W4Mo4Cr (space group Fmmm, orthorhombic) by r²SCAN => nearest neighbours (Mo–Cr) 2.69 Å, nearest neighbours (W–W) 2.70 Å